Simulation summary

Calculations on thermal ALD Pt on Pt(111), pulse sequence Pt(CH3)2(CO)2 → O2 → H2 (doses: 10 Pa for 2 s then 100 Pa for 10 s then 100 Pa for 10 s, with 5 s purges) with a mean-field microkinetic model on optB88-vdW//rev-vdW-DF2 (worse than guessing on published processes) (remark: this model missed its lab check; the model has no sink for the precursor's carbon, so any that stays limits growth; no sign that the precursor is stable; saturation is unsure, as dense layers rebuild the surface) yield a T_max of the ALD window (temperature scan from 50 to 400 °C) of 400 °C.
Calculations on thermal ALD of RhSi on Si-terminated MnP-type RhSi(011) (axes b < a < c) from Rh(CH2CHCH2)3, then SiH4 (doses: 10 Pa for 2 s then 100 Pa for 10 s, with 5 s purges) with a mean-field microkinetic model on r2SCAN+rVV10//rev-vdW-DF2 (worse than guessing on published processes) (remark: this model missed its lab check; growth from the precursor alone may be false; the precursor already loosens a ligand as it lands; the model has no sink for the precursor's carbon, so any that stays limits growth; no sign that the precursor is stable; near this end, the deposit may be partly another silicide or the metal) yield a T_max of the ALD window (temperature scan from 50 to 400 °C) of 100 °C.